Calculations on CCHCHCC* dissociation into CHCHC* and C2* on Mo(321) with r2SCAN+rVV10//rev-vdW-DF2 (remark: not checked against measurements) yield a reaction energy with each species adsorbed separately of -0.33 eV.